At the RPBE level, a regular As-As bond near the interface of Al2O3 on As-terminated In0.5Ga0.5As(001) (1.2 Å into the In0.5Ga0.5As from interface 2, the lower As-terminated (001) face of In0.5Ga0.5As against Al2O3, total charge 0, reaction: among the atoms of As-As + HF, a step that breaks As-H, As-As and Al-F and forms As-As, As-H, Al-O, Al-F, O-Al and Al-F) (remark: one path at one site in one model; a more direct path may be much lower; not checked against measurements) shows an energy of the transition state with respect to the neutral site plus free HF of 0.83 eV.